DFT results

At the optB88-vdW//rev-vdW-DF2 level, splitting of CCHCO* into co-products CHC* and CO* on the (111) face of iridium (remark: not checked against measurements) shows a reaction energy (each species adsorbed separately) of -0.43 eV.
According to HSE06 on r2SCAN geometries, an In atom (neighbours O at 2.05, 2.09, 2.17, 2.22 and 2.23 Å; nearest metal Ga at 3.08 Å; 4.29 Å from the defect) at an O vacancy (charge +1; the missing O was bonded to 2 Ga and 1 Zn; nearest metals Ga at 1.8 Å, Ga at 1.8 Å, Zn at 2.7 Å, Ga at 3.5 Å and Zn at 3.5 Å) in non-crystalline In–Ga–Zn oxide with [In]:[Ga]:[Zn] = 2:3:1 (remark: not checked against measurements; a learned potential made the glass; this method's Ga and In couplings were 30 to 70% too small in two measured radicals; the isotropic part lacks core polarization; this form is never the stable one in HSE06) has an isotropic ¹¹⁵In hyperfine coupling of -32.3 MHz, a principal ¹¹⁵In hyperfine value (smallest in size) of -31.7 MHz, a principal ¹¹⁵In hyperfine value (middle in size) of -32.1 MHz and a principal ¹¹⁵In hyperfine value (largest in size) of -33.2 MHz.
At the LAK on r2SCAN geometries level, an H on metal at interstitial H (charge -1) in non-crystalline In–Ga–Zn oxide with [In]:[Ga]:[Zn] = 1:4:1 (remark: such values missed their lab check, which had only other elements; a learned potential made the glass; some sites include a lasting rearrangement of the glass; most sites probably have a lower form) shows a size of the quadrupole coupling C_Q of ²H (mean over 8 sites) of 0.080 MHz, a size of the quadrupole coupling C_Q of ²H (lowest of 8 sites) of 0.050 MHz, a size of the quadrupole coupling C_Q of ²H (highest of 8 sites) of 0.107 MHz and a scatter (1σ) of the size of the quadrupole coupling C_Q of ²H (over 8 sites) of 0.018 MHz.
According to rev-vdW-DF2, the reaction SiH2OCH(CH2N(CH3)2)(CH3)* → dmap* + SiH2* on Cu(111) (dmap: 1-dimethylamino-2-propoxide) has a O-Si distance in the transition state (breaking bond) of 2.57 Å, a magnitude of the transition state's imaginary frequency (rigid slab) of 132 cm-1, a net Bader charge on the adsorbate in the transition state of -0.38 e and a zero-point correction to the forward barrier of -0.04 eV.
According to optB88-vdW//rev-vdW-DF2, Al/Ir-terminated IrAl(110) with adsorbed Si₂ (remark: the same calculation in rev-vdW-DF2 missed its lab check) has a formation energy (against SiH4(g) and H2(g)) of -0.74 eV.
According to transition-state theory on ωB97M-V//r2SCAN+rVV10, CF3C2H4SH adsorbed on methylated amorphous SiO₂ with 2.8 Si-CH₃/nm² and 1.4 OH/nm² (model of SiOCH) (1.45 nm² cell, gas at 10 Pa) (remark: not checked against measurements; one patch of a glass that a learned potential made; the slab may have a lower form) has a log10 of the equilibrium fractional coverage by the intact molecule, ignoring reactions (250 °C) of -7.0.
According to rev-vdW-DF2, inward diffusion of H at the Ru/Si-terminated CsCl-type RuSi(110) surface (1.4 H atoms/nm², from its most stable site up to 2.15 Å deep to that 2.15 to 4.3 Å deep) (remark: not checked against measurements) has an overall barrier (without zero-point energy) of 0.72 eV, a zero-point correction to the barrier of 0.03 eV and a rate prefactor (300 °C) of 6e+12 s⁻¹.
According to rev-vdW-DF2, CH₃CHCH₂N(CH₃)CH₃ adspecies on the Al termination of CuAl₂(001) (theta phase) has a net Bader charge on the adsorbate of -0.83 e, a work function change on adsorption (one adsorbate per 1.46 nm²) of -0.64 eV and a highest harmonic wavenumber of the adsorbate of 3034 cm-1.